Calculated properties

| crystal | case | theory | remark | initial-state Zn 1s binding-energy shift (relative to its element's mean in the defect-free film) [eV] | initial-state Zn 1s binding-energy shift (relative to the same atom without the defect) [eV] |
|---|---|---|---|---|---|
| low-density amorphous structure of InGaZnO4 at 5.53 grams per cubic centimetre | Zn atom (bonded to 4 O; 2.62 Å from the defect) at interstitial H (charge -1; as H on metal; nearest metals Ga at 1.6 Å, In at 2.5 Å, In at 2.5 Å, Zn at 2.6 Å and Ga at 2.6 Å) | r²SCAN | not checked against measurements; a learned potential made the glass; usually not the lowest form at this charge; without the cell's charged background, about 0.2 eV higher per unit of positive charge; with the core hole its sign may differ | 0.18 | -0.50 |